## monoclinic MgCd2S2Te in Cm, No. 8
DFT (r2SCAN) results
unit cell dimension a: 7.408 Å
b-axis length: 12.78 Å
lattice parameter c: 4.290 Å
density ρ: 4.424 g cm⁻³
mean NN distance: 2.533 Å
average distance between Te and its 4 nearest neighbours: 2.786 Å

## tetragonal La2YSb2 in P4/mbm, No. 127, Sn incorporated on the Sb sublattice (Sn_Sb), 1 in 16
DFT (r2SCAN) results
unit cell dimension a: 8.468 Å
lattice parameter c: 4.452 Å
average distance from the impurity site to the 9 nearest atoms: 3.342 Å
relative change in mean atomic volume: 0.091 %